Simulation summary

[r2SCAN+rVV10] K2PtCl6-type Cs2TcCl6: net moment = 0.0 μB per atom
[r2SCAN+U] monoclinic TlNiCo3O8 (C2/m): elastic constant (C11) = 265 GPa, elastic constant (C12) = 72.7 GPa, elastic constant (C13) = 40.8 GPa, elastic constant (C22) = 291 GPa, elastic constant (C23) = 44.1 GPa, elastic constant (C33) = 146 GPa
[r2SCAN] tetragonal YSc2AlN (P4/mmm): volume = 19 Å³ per atom
[r2SCAN+rVV10] rhombohedral K3PuCl6 (R-3): electron density of states mass = 14 m_e, effective density of conduction states at 300 K = 1.2e+21 per cm³, distance to the next conduction band of its spin = 0.04 eV, distance to the conduction bottom of the other spin = 1.66 eV, hole density of states mass = 15 m_e, effective density of valence states at 300 K = 1.4e+21 per cm³
[r2SCAN+rVV10] monoclinic BiPSe4 (C2/c): field gradient Vzz (Bi) = 16.8 ×10²¹ V/m², field gradient's asymmetry (Bi) = 0.62, quadrupole coupling size (Bi) = 171 MHz, highest NQR line (Bi) = 27.7 MHz, field gradient Vzz (P) = -0.36 ×10²¹ V/m², field gradient's asymmetry (P) = 0.31
[r2SCAN] monoclinic Ba2ZnB2S6 (C2/m): volume = 23 Å³ per atom
[r2SCAN] cubic VCo2Zn (Fm-3m): largest spin moment within a sphere = 1.35 μB
[r2SCAN] monoclinic Sr4PdZn (C2/c): elastic constant (C44) = 4.6 GPa, elastic constant (C55) = 8.6 GPa, elastic constant (C66) = 0.2 GPa, elastic constant (C15) = 0.4 GPa, elastic constant (C25) = 2.8 GPa, elastic constant (C35) = 3.2 GPa
[r2SCAN] hexagonal Y3Zr3CuTe2 (P-62m): nearest neighbours (Zr–Cu) = 2.71 Å, nearest neighbours (Zr–Te) = 3.15 Å, nearest neighbours (Y–Te) = 3.16 Å
[r2SCAN+rVV10] tetragonal BiCu2AlSe4 (I-42m): electron density of states mass = 0.77 m_e, effective density of conduction states at 300 K = 1.7e+19 per cm³, distance to the next conduction band = 0.82 eV, hole mass = 0.72 m_e, hole density of states mass = 2.1 m_e, effective density of valence states at 300 K = 7.4e+19 per cm³
[r2SCAN] tetragonal MgNi2Al2 (P4/mbm): plasma frequency = 4.91 eV, rms Fermi velocity = 6.26 ×10⁵ m/s, resistivity times mean free path = 13.7 ×10⁻¹⁶ Ω m², lowest plasma frequency = 4.87 eV, highest plasma frequency = 4.99 eV, resistivity times mean free path along best axis = 11.6 ×10⁻¹⁶ Ω m²
[r2SCAN] tetragonal LaCuGeF (P4/nmm): elastic constant (C11) = 182 GPa, elastic constant (C12) = 49.3 GPa, elastic constant (C13) = 73.1 GPa, elastic constant (C33) = 127 GPa, elastic constant (C44) = 60.0 GPa, elastic constant (C66) = 37.7 GPa
[r2SCAN] Ta2Ni9Ir (P-1): states at the Fermi level = 0.81 per eV per atom
[r2SCAN] tetragonal CoAgZn2 (P4/mmm): interband ε2 (0.5 eV) = 27, interband ε2 (0.75 eV) = 17, interband ε2 (1 eV) = 21, interband ε2 (1.25 eV) = 29, interband ε2 (1.5 eV) = 36, interband ε2 (2 eV) = 22
[r2SCAN] monoclinic Ca4AuGa (C2/c): field gradient Vzz (Ga) = 5.61 ×10²¹ V/m², field gradient's asymmetry (Ga) = 0.42, quadrupole coupling size (Ga) = 23.2 MHz, highest NQR line (Ga) = 11.9 MHz
[r2SCAN] trigonal Ba3Ho2OsO9 (P-3m1): sizes of spin moments without 4f moments (with spin-orbit coupling, Os) = 0.85 μB, net spin moment without 4f moments (with spin-orbit coupling) = 1.89 μB per formula unit